Bi2O2S (Pnnm), (001) surface, 5.7 Å film
functional: r²SCAN
surface energy per unit area: 0.87 J/m²

La3Pt3P2 (Cmcm), (110) surface, 7.8 Å film
functional: GGA-PBEsol
surface energy per unit area: 1.42 J/m²

ordered Hf0.5Ti0.5NiSi (No. 160), (11-20) surface plane, film thickness 6.0 Å
functional: MACE-MPA-0 (machine-learned potential)
surface energy per unit area: 2.04 J/m²

ordered In0.5Ga0.5N (No. 26), (100) surface plane, film thickness 8.3 Å
functional: GGA-PBEsol
surface energy per unit area: 1.56 J/m²

Pb2SnS2Te (No. 164), (11-20) surface plane, film thickness 4.3 Å
functional: GGA-PBEsol
surface energy per unit area: 0.22 J/m²

CoPdSb2 (No. 164), (10-10) surface plane, film thickness 17.1 Å
functional: HISS
remark: doubtful: it includes the strain energy of another functional's geometry
surface energy per unit area: 0.98 J/m²

ordered Ta0.6Nb0.4C (No. 71), (010) surface plane, film thickness 8.9 Å
functional: HSE
remark: doubtful: it includes the strain energy of another functional's geometry
surface energy per unit area: 1.66 J/m²

RhCo5Ni2 (No. 59), (100) surface plane, film thickness 6.0 Å
functional: HSE
remark: doubtful: it includes the strain energy of another functional's geometry
surface energy per unit area: 1.55 J/m²

Rh2Pd3 (No. 166), (0001) surface plane, film thickness 11.1 Å
functional: HSE
remark: doubtful: it includes the strain energy of another functional's geometry
surface energy per unit area: 2.67 J/m²

ordered LaGa0.5Al2.5 (No. 38), (010) surface plane, film thickness 16.5 Å
functional: N12
remark: doubtful: it includes the strain energy of another functional's geometry
surface energy per unit area: 1.36 J/m²

Ti2CoAl (R3m), (11-20) surface, 7.1 Å film
functional: GGA-PBEsol
surface energy per unit area: 1.82 J/m²

YRh2Ga2 (No. 129), (100) surface plane, film thickness 4.2 Å
functional: r²SCAN
surface energy per unit area: 1.44 J/m²

Ru3PtGeSi3 (P4mm), (110) surface, 8.5 Å film
functional: r²SCAN
surface energy per unit area: 0.93 J/m²

MgSc3Pd2 (No. 123), (110) surface plane, film thickness 4.7 Å
functional: HSE
remark: doubtful: it includes the strain energy of another functional's geometry
surface energy per unit area: 1.19 J/m²

TiRh2 (No. 65), (100) surface plane, film thickness 7.6 Å
functional: rev-vdW-DF2
remark: doubtful: it includes the strain energy of another functional's geometry
surface energy per unit area: 2.69 J/m²

Cr2Al (No. 164), (10-10) surface plane, film thickness 7.0 Å
functional: MACE-MPA-0 (machine-learned potential)
surface energy per unit area: 2.77 J/m²